When rock-salt SrO with 1 Be for Sr in 16 formula units (stress-free) is calculated with HSE06 on r²SCAN+rVV10 geometries (remark: not checked against measurements), the total energy referenced to 0.937 NaCl-type SrO plus 0.063 wurtzite-type BeO is 120 meV per formula unit.